Computed values

OFR2 run on Mo4IrPt3 [No. 38] finished: formation enthalpy = -0.36 eV per atom
r²SCAN+D3(BJ)-ATM run on chalcopyrite CuBS2 (remark: without LO-TO splitting) finished: ω_max(Γ) = 661 cm⁻¹
SevenNet-l3i5+D3(BJ) (machine-learned potential) run on Cd2Sn2As2BiSb [No. 5], +2.4% uniaxial deformation along [100] (remark: without LO-TO splitting) finished: ω_max(Γ) = 195 cm⁻¹
hybrid DFT (HSE06) run on NiSnF6 [R-3], -3% uniaxial strain along [0001], other dimensions held finished: lowest optical phonon frequency at Γ (imaginary shown as negative) = 108.5 cm⁻¹